Simulation summary

| Crystal | Space group | System | Method | Remark | Result |
|---|---|---|---|---|---|
| InAl5P2As4 | P3m1 | neutral In vacancy, 48-atom cell | r2SCAN+SOC | doubtful: the moment doesn't fit the electron count, so bands are partly filled on this k-mesh | M_tot per cell 1.238 μB; maximum site-projected spin moment 0.331 μB; highest atom-resolved orbital moment mL in absolute value 0.001 μB |
| rhombohedral Mn2InTaO6 | #146 | S atom occupying an O lattice site (site 1 of 2), site fraction 1/24 | DFT-PBEsol | - | M_tot per cell 0.000 μB; maximum site-projected spin moment 4.103 μB |